Simulation summary

HSE06 hybrid DFT predicts that Ca2BiF (P21/c) has a calculated E_gap of 1.6 eV.

diffusion Monte Carlo on cohesion (with LDA's fixed nodes, against r2SCAN) predicts that ReO3-type scandium fluoride has a DMC correction to the cohesive energy of 0.02 eV/atom.